First-principles data

With r2SCAN on HSE06 geometries, we obtain for the Ge-vacancy pair (Ge_Al–V_Al) in wurtzite AlN (P63mc) (charge -1, spin 1/2, about Cs symmetry, nucleus: N with 4 Al at 1.88 to 1.93 Å, 2.86 Å from the atom with the most spin, mean of 2 alike) a C_Q(¹⁴N) of 0.11 MHz and a Voronoi spin population of the atom of 0.038 electrons. With r2SCAN on HSE06 geometries, we obtain for an Al substitutional on B (Al_B) in h-BN (P63/mmc) (at the measured lattice, charge -1, spin 1/2, about Cs symmetry, nucleus: N with 2 B at 1.41 Å and 1 Al at 1.79 Å, 3.34 Å from the atom with the most spin) (remark: this charge is never the stable one) a C_Q(¹⁴N) of -2.50 MHz and a Voronoi spin population of the atom of 0.051 electrons. Calculations on the Sc-Zn pair (Sc_Ga–Zn_Ga) in α-GaN (charge 0, spin 1/2, about Cs symmetry, nucleus: N with 2 Ga at 1.91 Å, 1 Zn at 1.97 Å and 1 Sc at 2.06 Å, 3.25 Å from the atom with the most spin) with r2SCAN on HSE06 geometries yield a C_Q(¹⁴N) of -1.29 MHz and a Voronoi spin population of the atom of 0.078 electrons. Calculations on the B-Mg pair (B_Si–Mg_Si) in β-Si3N4 (charge -2, spin 1/2, about Cs symmetry, nucleus: N with 1 B at 1.60 Å and 2 Si at 1.72 to 1.73 Å, 2.52 Å from the atom with the most spin, mean of 2 alike) with r2SCAN on HSE06 geometries yield a C_Q(¹⁴N) of -2.44 MHz and a Voronoi spin population of the atom of 0.040 electrons.